Computed values

formula	system	theory	remark	log10 of the rate constant in s⁻¹ from the adsorbed state at 100 °C	log10 of the rate constant in s⁻¹ from the adsorbed state at 200 °C	log10 of the rate constant in s⁻¹ from the adsorbed state at 300 °C	log10 of the rate constant in s⁻¹ from the adsorbed state at 400 °C
α-cristobalite SiO2(101) with 4.9 single silanols per nm²	reaction O-Fe(C5H5)* + H2O + H2O → O-Fe(OH)* + CpH + H2O (co-reactant's ligand exchange; following O-H* + FeCp2 → O-Fe(C5H5)* + CpH; the grafted Fe is bonded to one O and one OH of the surface), 1.63 nm² cell	transition-state theory on HSE06-D3(BJ)//r²SCAN+rVV10	r2SCAN+rVV10 missed its lab check on barriers; the products lie above the transition state	-2.9	0.2	2.3	3.7